{"formula": "host Al-O bond close to the interface of an amorphous Al₂O₃ film on amorphous In₃GaZn₂O₈", "case": "0.0 Å into the amorphous Al2O3 from interface 1, total charge 0, reaction: among the atoms of Al-O + H2, a step that breaks In-O, In-O, Zn-O, O-Al, O-Al, Al-O and H-H and forms Ga-H, Ga-O, In-H, Zn-O, Zn-O, O-Al, O-H and Al-O", "xc": "r2SCAN", "remark": "one path at one site in one model; may include a change elsewhere in the stack; not checked against measurements", "EFS − EIS [eV]": 0.38}
{"formula": "gas-phase ion-pair formation e⁻ + HfMeF → HfF⁺ + CH3⁻ + e⁻", "xc": "B2GP-PLYP-D3(BJ)//ωB97X-D3(BJ)", "remark": "not checked against measurements; the spin-orbit correction may lower a closed shell slightly too much", "thermodynamic threshold (T = 0 K) [eV]": 10.10}
{"formula": "Si(100)-2×1 saturated with one OH and one H per dimer (OH groups aligned on one side of the row)", "case": "band of the N-C stretch of CH3 bonded to N (mixed with the N-C stretch of CH2 bonded to C and N; skeletal bend at Hf bonded to three N and O; the higher in wavenumber of 2 such; 2 modes per cell) at the reacting site after the step O-H* + Hf(NEtMe)4 → O-Hf(NEtMe)3* + HNEtMe, slab model with a cell area of 1.2 nm²", "xc": "r2SCAN+rVV10", "remark": "the product may have lower forms", "average length of the stretching bonds [Å]": 1.451, "interatomic force constant along the bond axis, from the Cartesian Hessian [eV/Å²]": 19.9, "participation of the named motion in the band [%]": 26}
{"formula": "reactant complex of the gas-phase oxidative addition MoCp2 + SiH4 → MoH(SiH3)Cp2", "case": "triplet state", "xc": "r2SCAN-D4//ωB97X-D3(BJ)", "remark": "not checked against measurements", "enthalpy at 298 K with respect to the infinitely separated reactants [kJ mol⁻¹]": -8.8}
{"formula": "EtCOOH adsorbed on bare α-Al2O3(0001)", "case": "coverage 0.73 per nm², intact", "xc": "r2SCAN+rVV10", "remark": "at best metastable, as a reacted form is lower in r2SCAN+rVV10", "binding energy to the surface (negative if bound) [eV]": -1.77}
{"formula": "amorphous oxide with a metal composition of In:Ga:Zn = 4:2:3", "case": "In atom (with a share of the trapped electrons; neighbours O at 2.19, 2.20, 2.24, 2.28 and 2.63 Å; nearest metal Ga at 2.78 Å; 1.84 Å from the defect) at an O vacancy (charge 0; the missing O was bonded to 2 In and 1 Ga; nearest metals Ga at 1.4 Å, In at 1.8 Å, In at 2.3 Å, Zn at 2.7 Å and Zn at 3.4 Å)", "xc": "LAK ΔSCF on r2SCAN geometries", "remark": "not checked against measurements; a learned potential made the glass", "In 3d chemical shift in binding energy, referenced to the average of all In sites in the defect-free film [eV]": -0.32}
{"formula": "O₂ interstitial in amorphous In₂O₃", "case": "at a site next to a void, relaxing in charge state 0 to triplet O₂ with one O not bonded to any metal and the other bonded to In at 2.62 Å, Fermi level at the CBM, relative to O₂ gas", "xc": "r2SCAN", "remark": "a learned potential made the glass; not checked against measurements, and a related check on crystals missed; without dispersion; one site in one model; in a larger cell the conduction band may take its electrons", "E_form, charge state -1 [eV]": 0.99}
{"formula": "SrAg₂Si₂", "sg": "I4/mmm, #139", "case": "r2SCAN-relaxed structure", "xc": "PBEsol", "⟨vF⟩ [×10⁵ m/s]": 8.74}
{"formula": "sinoite (disilicon dinitride oxide)", "case": "substitutional gold on the silicon site (AuSi)", "xc": "HSE06", "remark": "spin-orbit coupling matters here, and is left out; less sure for a partly filled d or f shell; the host's gap may be too narrow", "E(+/0) - E_VBM [eV]": 0.38, "E_CBM - E(+/0) [eV]": 6.22, "E(0/−) - E_VBM [eV]": 1.77, "E_CBM - E(0/−) [eV]": 4.82, "E(−/2−) - E_VBM [eV]": 3.23, "E_CBM - E(−/2−) [eV]": 3.36}
{"formula": "HfSiO4", "sg": "I41/amd", "case": "Cu on Hf's site, in its lowest form at each charge", "xc": "HSE06", "remark": "not checked against measurements", "trace of the relaxation volume tensor for q = -1, EF at the VBM [Å³]": -1.6, "charge-state -1 relaxation volume, Fermi level pinned to the conduction band edge [Å³]": -5.6}
{"formula": "clean (0001) facet of Ru", "case": "reaction [CHO2]* + Ru(tmm)(CO)3 → [CHO2]Ru(tmm)(CO)2* + CO (Ru(tmm)(CO)3 = tricarbonyl(trimethylenemethane)ruthenium) at a full inhibitor layer of HCOOH (bound by HCOOH → CHO2* + ½ H2; 7.6 per nm²), less one molecule per cell,, 1.57 nm² periodic slab model", "xc": "r2SCAN+rVV10", "remark": "not checked against measurements; from a constrained structure, not a true saddle", "transition-state energy relative to the separated reactants [eV]": 1.89, "transition-state energy relative to the adsorbed state [eV]": 2.73}
{"formula": "KRh₂As₂", "sg": "I4/mmm, #139", "case": "r2SCAN-relaxed structure", "xc": "PBEsol + Boltzmann transport with a constant mean free path", "remark": "not checked against measurements", "relative resistivity change in a transverse magnetic field (orbital effect, averaged over three axes, B times mean free path of 100 T nm) [%]": 1.3, "relative resistivity change in a transverse magnetic field (orbital effect, averaged over three axes, B times mean free path of 1000 T nm) [%]": 45, "orbital LMR at B × MFP = 100 T nm (mean of three axes) [%]": 0.21, "orbital LMR at B × MFP = 1000 T nm (mean of three axes) [%]": 6.9}
{"formula": "surface reaction SiBrCl₂(a) → SiCl₂(a) + Br(a) on the Si termination of hexagonal MoSi₂(10-11)", "xc": "harmonic transition-state theory on rev-vdW-DF2", "remark": "this method missed its lab check on barriers; the surface itself rearranges", "log10(k1/s⁻¹), forward step, T = 200 °C": 11.9, "log10(k1/s⁻¹), forward step, T = 300 °C": 12.1, "log10(k1/s⁻¹), forward step, T = 400 °C": 12.2, "300 °C reverse rate constant per site at unit coverages, log10(k/s⁻¹)": 3.7}
{"formula": "HfO₂ in the polar orthorhombic Pca2_1 structure with Gd replacing 3.12% and Sc replacing 3.12% of the cations, charge-balanced by vacancies on 1.56% of the O sites", "case": "unstressed, one Hf₃₀GdScO₆₃ SQS, uniform polarization inversion, SA-type oxygen displacement across the cation planes, Pbcm structure on the path", "xc": "HSE06 on r2SCAN+rVV10 geometries", "remark": "4f levels left out", "calculated band gap (at the transition state) [eV]": 4.89}
{"formula": "amorphous Si3N4 with 4.3 F and 4.3 NH per nm²", "case": "etch step (*N)2SiF2 + CHF3(g) → (*N)SiF3 + *N(CHF2) (CHF3 breaking the Si-N back bond; once the site has reacted with 1 HF), at the Si that starts bonded to F at 1.58, F at 1.58, N at 1.72 and N at 1.74 Å, whose 1.72 Å bond breaks, 1.16 nm² cell", "xc": "HSE06-D3(BJ)//r2SCAN+rVV10", "remark": "its edge-sharing tetrahedra may be unusually reactive; one patch of a glass that a learned potential made; one site of one small amorphous model; the surface is metastable, as it has a lower form", "calculated E_gap (thin slab, incl. surface states, products adsorbed) [eV]": 5.06}
{"formula": "InGaZnO₄ in a low-density amorphous state at 5.53 g/cm³", "case": "Ga atom (bonded to 4 O; 1.96 Å from the defect) at an O vacancy (charge +2; the missing O was bonded to 2 In, 1 Ga and 1 Zn; nearest metals Ga at 2.0 Å, Zn at 2.0 Å, In at 2.2 Å, In at 2.7 Å and In at 2.8 Å)", "xc": "r2SCAN", "remark": "not checked against measurements; a learned potential made the glass; without the cell's charged background, about 0.2 eV higher per unit of positive charge; with the core hole its sign may differ", "Ga 1s binding energy shift in the initial-state approximation, relative to the Ga mean in the pristine film [eV]": 0.17, "change in the atom's initial-state Ga 1s binding energy on introducing the defect [eV]": -0.04}
{"formula": "the aqueous cleavage of the Zn-O bond of Zn(OH)(H2O)2-OZn(OH)(H2O)2 (a cluster model of an oxide of In, Ga, Zn or Sn, such as IGZO or ITO) by H3PO4", "case": "3 further explicit waters, etchant at 1 mol/L, a path on which the metal first binds the new group", "xc": "B3LYP-D4/C-PCM", "remark": "this method missed its lab check; the metal has fewer neighbors than in many solids, so may react far more easily than its film; the metal may hold too few waters; ωB97M-V's barriers on metals are below measured ones; forms with a further bridge, which can be much lower, were left out", "Gibbs free energy at 25 °C of the upper point relative to the lower point (points taken from the ωB97M-V barrier) [kJ mol⁻¹]": 19.1}
{"formula": "GaN (wurtzite), B content 4.17% of cation sites", "case": "(0001)-oriented film at -3% biaxial strain, single Ga₄₆B₂N₄₈ special quasirandom structure", "xc": "r2SCAN+rVV10", "mean qB(Ga) [e]": 1.68, "mean qB(B) [e]": 2.23, "mean qB(N) [e]": -1.70}
{"formula": "uncovered (111) face of iridium", "case": "Si atom (in C3H9Si; bonded to 3 C, and to Ir of the surface) of reacted SiMe3Cl (split into C3H9Si (on Ir) and Cl (on Ir)), adsorbate coverage of 0.98 per nm²", "xc": "PBEsol ΔSCF on r2SCAN+rVV10 geometries", "remark": "its lab check passed, but had no case like this; other products may be lower", "binding energy Eb of the silicon 2p3/2 level with respect to the Fermi energy after calibration to one experimental line [eV]": 98.92}
{"formula": "zinc blende boron monophosphide", "sg": "F-43m, #216", "case": "substitutional magnesium on the boron site (MgB)", "xc": "r2SCAN", "remark": "this charge state isn't settled", "r_min(Mg–P), charge state q = +1 [Å]": 2.25, "Mg off-site displacement, q = +1 [Å]": 0.16}
{"formula": "reaction Ru(Me-amd)2(CO)* → Ru(Me-amd)(CO)* + Me-amd* on Al-terminated RuAl(100)", "case": "Me-amd: N,N'-dimethylacetamidinate", "xc": "rev-vdW-DF2", "remark": "the barrier may be too low, as DFT didn't follow the whole path", "Ru-N separation at the saddle point for the dissociating bond [Å]": 2.96, "magnitude of the TS imaginary frequency with the slab atoms held fixed [cm-1]": 31, "q_Bader(ads) at the TS [e]": -2.97, "zero-point energy correction to the forward activation energy [eV]": -0.04}
{"formula": "B1-phase GaN with Ti occupying 12.5% of the cation sites and 4.17% of the cation sites vacant for charge compensation", "case": "stress-free, Ga₄₀Ti₆N₄₈ SQS supercell, one configuration", "xc": "PBEsol", "remark": "the same calculation in r2SCAN+rVV10 missed its lab check", "energy relative to the wurtzite phase [meV per formula unit]": 598.2}
{"formula": "freestanding monolayer h-BN with F substituted at the N site", "xc": "dielectric-dependent range-separated hybrid r2SCAN", "remark": "the conduction band edge is a weakly bound state; such values missed their lab check", "E_CBM - E(2+/+) [eV]": 6.54, "E_CBM - E(+/0) [eV]": 6.41, "E_CBM - E(0/−) [eV]": 0.99}
{"formula": "amorphous In-Ga-Zn oxide (In:Ga:Zn = 10:1:1)", "case": "O atom (neighbours In at 2.07 Å (which has 5 O), In at 2.14 Å (6 O), In at 2.15 Å (5 O), In at 2.19 Å (6 O)), defect-free, quenched sample 1, 1 eV broadening, energy scale calibrated to ZnO's measured peak", "xc": "LAK with a full core hole on r2SCAN geometries", "remark": "such values missed their lab check; a learned potential made the glass", "rising-edge energy at 0.25 Mb in the O K-edge absorption spectrum [eV]": 531.83, "O K-edge absorption centroid position in the 528–548 eV window [eV]": 538.86, "position of the 1st of 4 absorption peaks at the O K edge [eV]": 533.6, "energy of the 2nd of 4 peaks in the O K-edge XANES [eV]": 535.7, "energy position of peak 3 of 4 in the O K-edge absorption spectrum [eV]": 538.1, "position of the 4th of 4 absorption peaks at the O K edge [eV]": 540.9}
{"formula": "Ga₀.₇₅Sc₀.₂₅N in the NaCl (B1) structure containing 2.08% lutetium on the metal sites", "case": "stress-free, Ga₃₅Sc₁₂LuN₄₈ SQS supercell, one configuration", "xc": "PBEsol", "remark": "the same calculation in r2SCAN+rVV10 missed its lab check", "energy relative to the wurtzite phase [meV per formula unit]": 425.6}
{"formula": "isolated He⁰–Xe⁰ atom pair", "case": "lowest-energy state found, zero impact parameter, as a function of c.m. collision energy", "xc": "scalar-relativistic PBE0", "remark": "the same calculation in r2SCAN missed its lab check on noble gases' repulsion below 80 eV", "classical turning point at 1000 eV [Å]": 0.2926, "classical turning point at 3000 eV [Å]": 0.1683}
{"formula": "vapor-phase conversion of RhCl(PF₃) into RhH(SiH₃)Cl(PF₃) via SiH₄ oxidative addition", "xc": "ωB97X-D3(BJ)", "reaction entropy change ΔS at 298 K and a pressure of 1 bar [J/(mol K)]": -145.4, "change in zero-point energy on reaction [kJ mol⁻¹]": 8.3}
{"formula": "nitrogen substituting for oxygen in amorphous indium gallium zinc oxide (In:Ga:Zn = 1:4:1)", "case": "charge +1, as N bonded to an O, with O bonded to Ga at 1.89 Å, Ga at 2.31 Å, and N bonded to Ga at 1.91 Å, Ga at 1.92 Å, Zn at 1.99 Å", "xc": "r2SCAN", "remark": "a learned potential made the glass", "R_O-N [Å]": 1.499, "maximum harmonic wavenumber ν̃_max of the defect atoms, host held fixed [cm-1]": 847, "Bader charge q_Bader of that O [e]": -0.88, "Bader charge q_Bader of that N [e]": -0.93}
{"formula": "initially bare (10-10) surface of wurtzite ZnO, with 0.7 nm⁻² O each replaced by 2 F", "case": "reaction O(surface) + F2(g) → 2 F(surface) + 1/2 O2(g), in-plane supercell area: 1.34 nm2", "xc": "RPBE//r2SCAN+rVV10", "remark": "not checked against measurements", "avg. reaction energy, zero to current coverage [eV]": -4.40}
{"formula": "gas-phase reaction Ge(SMe)4 → Ge(SMe)3 + SMe", "xc": "a collision-limit estimate on ωB97M(2)//PBE0-D3(BJ)", "remark": "not checked against measurements", "maximum possible log10 k∞ at 200 °C, k∞ in s⁻¹": -14.3, "maximum possible log10 k∞ at 300 °C, k∞ in s⁻¹": -8.3, "maximum possible log10 k∞ at 400 °C, k∞ in s⁻¹": -4.1}
{"formula": "adsorbed SiH₃F on W(110)", "xc": "rev-vdW-DF2", "ΔE_ZPE upon adsorption [eV]": -0.04, "net Bader charge of the adsorbate [e]": -0.71, "Δφ on adsorption at 1.14 nm² per adsorbate [eV]": 0.15, "harmonic ν_max of the adsorbate [cm-1]": 1626}
{"formula": "bare cubic TaN(100), distorted", "case": "surface Ta atom (bonded to 5 N; 0.7 Å below the surface's top heavy atom; one of 16 alike)", "xc": "RPBE ΔSCF on r2SCAN+rVV10 geometries", "remark": "its lab check passed, but had no case like this; the thin slab distorts; the surface is metastable, as it has a lower form; the slab is probably too thin, so it may be 0.4 eV off; its calibration, in a metal, may not carry over", "binding energy Eb of the tantalum 4f7/2 level with respect to the Fermi energy after calibration to one experimental line [eV]": 23.68}